Calculated properties

| compound | symmetry | system | theory | remark | density of electronic states g(E) within roughly 0.2 eV on either side of the Fermi level [states/eV per atom] |
|---|---|---|---|---|---|
| CaMgLa2 | P4mm | (110)-oriented surface, 7.8-Å-thick slab | r2SCAN | doubtful | 1.339 |